Computed values

PtSnTe4, ultrathin sheet by RPBE (remark: doubtful: the gap is so narrow that the bands may be crossed or inverted) => calculated minimum vertical band gap 0.509 eV
AlGa3Sb4 (No. 25), +0.75% uniaxial strain along [010] by DFT-PBEsol (remark: doubtful: the gap is so narrow that the bands may be inverted) => hole effective mass mh* harmonically averaged over directions 0.062 m0